DFT results

crystal, symmetry, system, functional, result
GaCu4Pt (11-20), P-3m1, 6.2 Å film, SG4, density of states within about 0.2 eV of the Fermi level 0.376 states/eV per atom
PdRh2, P-3m1, "Au substitutional on Pd, 1 in 9", GGA-PBEsol, density of states within about 0.4 eV of the Fermi level 1.545 states/eV per atom